TlCu3S2 [Pbcn]; strained cells' stresses (r2SCAN); longitudinal elastic modulus (AMSET input) 50 GPa